Computed values

At the r2SCAN level, a Zn atom (bonded to 4 O at 1.96 to 2.01 Å) in InGaZnO4 in a low-density amorphous state at 5.24 g/cm³ (pristine structure from quench run 8) (remark: such values missed their lab check; a learned potential made the glass) shows a quadrupole coupling C_Q of ⁶⁷Zn of 22.8 MHz and a field-gradient asymmetry η of 0.21.
According to RPBE-D3//r2SCAN+rVV10, SnCl4 adsorbed on α-cristobalite SiO2(101) with 2.4 OSiMe3 and 2.4 OH per nm² (coverage 0.61 per nm², intact) (remark: not checked against measurements; distant slab atoms move, so it may depend on the cell's size; one of several forms of this termination) has an adsorption energy (negative if bound) of -0.24 eV.